r2SCAN meta-GGA gives defect complex of an oxygen vacancy and an added fluorine atom near the a-HfO2/a-SiO2 heterointerface (a-HfO2 side of interface 1, d = 0.3 Å) (remark: one site in one model; a lower structure may be missing; its depth differs with its charge; not checked against measurements) a binding energy (positive if bound) relative to interstitial F 4.8 Å into the amorphous SiO2 (Fermi level at the VBM of amorphous HfO2) of 2.45 eV and a binding energy (positive if bound) relative to interstitial F 4.8 Å into the amorphous SiO2 (Fermi level at mid-gap of amorphous HfO2) of 3.54 eV.